Calculated properties

According to r²SCAN, the (001) face of ZnSnAsP (I2_12_12_1) (a half layer of As termination above Sn, from the bulk band edges) has an electron affinity of 4.4 eV.
At the r²SCAN+rVV10 level, the (10-10) face of BaCa2P2 (P-3m1) (a half layer of Ba termination above CaP, from the bulk band edges) shows an electron affinity of 1.4 eV.
According to r²SCAN+rVV10, the (101) surface of AgCuZnSiTe4 (I-4) (ending in half a plane of Zn over Te, from the bulk band edges) has an electron affinity of 4.5 eV.
At the HSE06 level, the (001) face of Ba2GdNbO6 double perovskite (I4/m) (O termination above 2 Ba, from the bulk band edges) shows an electron affinity of 0.3 eV.
At the HSE06 level, the (011) face of Ba6Mg7F26 (Immm) (BaF2 termination above F, BaF2 and Mg, from the bulk band edges) shows an electron affinity of -0.8 eV.
According to r²SCAN, the (10-1) face of CaBi2O4 (C2/m) (O termination above O and Bi, from the bulk band edges) has an electron affinity of 4.1 eV.
According to r²SCAN+rVV10, the (001) face of Rb2GeS3 (C2/m) (S termination above Rb, from the bulk band edges) has an electron affinity of 2.5 eV.
At the HSE06 level, the (001) surface of NaMgAs (P4/nmm) (ending in Na over As, from the bulk band edges) shows an electron affinity of 1.5 eV.
At the r²SCAN level, the (103) surface of Sr2Cu2CoO2Se2 (I4/mmm) (ending in SrCu over OSe2, from the bulk band edges) shows an electron affinity of 1.9 eV.
At the r²SCAN+rVV10 level, the (10-1) face of Ba2CaSnS4 (P2/m) (BaCaS2 termination above S, from the bulk band edges) shows an electron affinity of 1.9 eV.
At the r²SCAN+U level, the (010) face of serrabrancaite (MnPO4·H2O) (2 O termination above 2 H and P, from the bulk band edges) shows an electron affinity of 5.9 eV.
According to HSE06, the (010) face of InTeS (P2_1/c) (InTe termination above 2 S, from the bulk band edges) has an electron affinity of 4.6 eV.
According to HSE06, the (10-10) face of La3FeAlS7 (P6_3) (a half layer of Fe termination above S, from the bulk band edges) has an electron affinity of 3.0 eV.
At the r²SCAN level, the (110) surface of SiO2 (Fd-3m) (ending in half a plane of O over SiO, from the bulk band edges) shows an electron affinity of 4.3 eV. In experiments on SiO2 (amorphous), the electron affinity is 0.9 eV (300 K, approximate).
At the r²SCAN level, the (102) face of RbNdTa2O7 (P4/mmm) (a half layer of O termination above O and O, from the bulk band edges) (remark: 4f levels left out) shows an electron affinity of 3.9 eV.
At the r²SCAN level, the (20-1) surface of La2CrO6 (C2/c) (ending in 2 O over O, from the bulk band edges) shows an electron affinity of 4.4 eV.